First-principles data

clean m-ZrO2(-111), surface O atom (bonded to 2 Zr; level with the surface's top heavy atom; one of 3 alike); r²SCAN+rVV10; bond length O-Zr: 1.98 Å